- Y2ScAlO6 in R-3, (11-20) surface, 10.9 Å film: HSE03 ionization energy 6.78 eV
- AlBN2 in R3m, (11-20) surface, 4.3 Å film: sX-LDA ionization energy 5.64 eV
- Ga4GeSb2Te in I-42m, (100) surface, 9.0 Å film: hybrid DFT (HSE06) ionization energy 4.52 eV
- tetragonal SnGe$_4$C in I$\bar{4}$m2, no. 119, (100) slab, H-capped slab of thickness 3.8 Å: DFT (r2SCAN) ionization energy 4.17 eV
- Rb2TeO2F4, (110) film, about 10 Å thick ({10-10} on the underlying hexagonal axes), with Tl for the outermost Rb: TASK ionization energy 6.84 eV
- zirconia (ZrO$_2$), film with its surfaces parallel to the (001) planes, around 8 Å in thickness: DFT (LDA) ionization energy 7.46 eV
- Ca2Ta2O7 in C2/m, (110) surface, 16.3 Å film: HSE12+SOC ionization energy 7.93 eV
- rhombohedral AcFBrI in R3m, no. 160, two-dimensional (2D) nanosheet, 2L: r²SCAN+D3(BJ) (remark: doubtful) ionization energy 6.87 eV
- orthorhombic RbC in Pnma, no. 62, (010) slab, t$_{film}$ = 11.7 Å: HISS+SOC ionization energy 4.26 eV
- LaNiBi in F-43m, (110) surface, 4.7 Å film: HSEsol ionization energy 3.47 eV
- cubic Cs$_2$NaAlF$_6$ in Fm$\bar{3}$m, no. 225, (110) slab, t$_{film}$ = 6.1 Å: hybrid DFT (HSE06) ionization energy 8.26 eV
- monoclinic SrSn$_2$Te$_3$ in C2/m, no. 12, (010) slab, t$_{film}$ = 13.7 Å: HISS ionization energy 5.24 eV